{"formula": "ZrTi3O8", "sg": "C222, no. 21", "xc": "GGA-PBE", "ΔE_mix vs. I41/amd TiO2 and I41/amd ZrO2 [meV per atom]": 16.02}